First-principles data

We ran r²SCAN on WCoB [No. 62] and found that its width of the hyperbolic range of photon energy is 0.00 eV, its chroma C* is 5, its lightness L* is 80.7, its redness a* is -1, its yellowness b* is 5 and its least plasma energy over polarisations is 1.65 eV.

We ran r²SCAN on CuGeAsS [No. 160] and found that its formation energy is -0.27 eV per atom.